r2SCAN+rVV10 gives EtOH adsorbed on bare MgO(100) (not dissociated, surface concentration 0.71E14 cm-2) a shortest O-Mg bond length between adsorbate and surface of 2.18 Å, a shortest hydrogen bond (O-H···O), adsorbate H to acceptor of 1.76 Å and a maximum change in O–H bond length upon adsorption of 0.034 Å.